Q: What does SevenNet-0 (machine-learned potential) give for rhombohedral Ni$_3$Co$_3$Ru (11$\bar{2}$0) in R3m (t$_{film}$ = 3.8 Å)?
A: The surface energy is 2.45 J/m².